tetragonal SrTiO3 (I4/mcm), (100) surface, 8.3 Å film | PBE | mean distance to the nearest neighbour 2.014 Å | distance between the film's outermost nuclei 7.623 Å | shortest distance between two atoms 1.767 Å
K2NiF4-type Ba2RuO4 (001), slab thickness = 6.7 Å | PBEsol | mean distance to the nearest neighbour 2.215 Å | distance between the film's outermost nuclei 4.083 Å | shortest distance between two atoms 1.967 Å
B33 HfNi (001), slab thickness = 12.0 Å | PBEsol | mean distance to the nearest neighbour 2.558 Å | distance between the film's outermost nuclei 9.912 Å | shortest distance between two atoms 2.519 Å
TiVO4 (titanium vanadium oxide) (No. 113), (100) surface plane, slab thickness = 4.6 Å | PBEsol | mean distance to the nearest neighbour 1.791 Å | distance between the film's outermost nuclei 4.244 Å | shortest distance between two atoms 1.765 Å
beta-molybdenum ditelluride, freestanding sheet, 2 monolayers | r2SCAN+D3(BJ) | mean distance to the nearest neighbour 2.733 Å | height between the outermost atoms 11.19 Å | mean spacing of the layers 7.093 Å
intermetallic LiMg3 (No. 225) | PBEsol (remark: doubtful) | mean distance to the nearest neighbour 3.023 Å | mean distance from Li to its 8 nearest neighbours 3.023 Å
La2FeO2S2 (C2/m), (010) surface, 7.8 Å film | PBEsol | mean distance to the nearest neighbour 2.194 Å | distance between the film's outermost nuclei 5.725 Å | shortest distance between two atoms 1.915 Å
Si2Ge2H, freestanding sheet, Cl substituted for the outermost H atoms | r2SCAN | mean distance to the nearest neighbour 2.291 Å | height between the outermost atoms 14.72 Å | distance from a replaced site to the nearest atom of the rest of the film 2.157 Å